Calculated properties

[r²SCAN+U+rVV10] Cu2NpBr6 (space group P21/c, #14): atomic volume = 28.9 Å³/atom
[r²SCAN] TbNiSb2 (space group P4/nmm, #129): atomic volume = 22.2 Å³/atom
[r²SCAN+rVV10] C7H9CuMo3N5O10 (space group P21/m): atomic volume = 10.7 Å³/atom
[r²SCAN] Ti12CuAl3 (space group P4/mmm, #123): atomic volume = 16.4 Å³/atom
[r²SCAN+rVV10] Sr3In2Bi3 (space group Cmcm): atomic volume = 33.7 Å³/atom
[r²SCAN+rVV10] Rb3Nd2PmS6 (space group C2/m): atomic volume = 28.9 Å³/atom
[r²SCAN] MgRuSn (space group I4mm, #107): atomic volume = 17.1 Å³/atom
[r²SCAN+rVV10] Sr2GaBi5 (space group I4mm, #107): atomic volume = 31.0 Å³/atom